Simulation summary

We ran r2SCAN+rVV10 on MoHg2P2S2 [P3m1, No. 156] and found that its computed direct gap Eg^dir is 0.09 eV.
We ran r2SCAN+rVV10 on LiCaCo(OH)6 [P1, No. 1] and found that its crystallographic density Dx is 2.94 g/cm^3, its ΔE vs. competing phases is 42 meV per atom and its atomization energy per atom is 4.21 eV atom⁻¹.
We ran r2SCAN meta-GGA on normal spinel magnesium orthostannate [Fd-3m, No. 227] and found that its crystallographic density Dx is 4.88 g/cm^3, its ΔE vs. competing phases is 37 meV per atom and its atomization energy per atom is 5.05 eV atom⁻¹. In the lab, it shows a density of 4.74 g/cm³.
We ran r2SCAN meta-GGA on Zn3H2Cl4 [Fdd2, No. 43] and found that its r2SCAN high-frequency relative permittivity is 2.63.
We ran r2SCAN meta-GGA on UPdGe [Pnma] and found that its computed band gap is 0.00 eV.
We ran r2SCAN+rVV10 on TlAlCrF7 [P-1, No. 2] (remark: the magnetic order is undecided) and found that its net spin moment is 0.30 μB/atom.
When BiHgOS [C2/m, No. 12] is calculated with r2SCAN+rVV10, the crystallographic density Dx is 9.19 g/cm^3, the ΔE vs. competing phases is 12 meV per atom and the atomization energy per atom is 3.05 eV atom⁻¹.
When CsB2F7 [C2, No. 5] is calculated with DFT (PBE), the computed direct gap Eg^dir is 7.56 eV.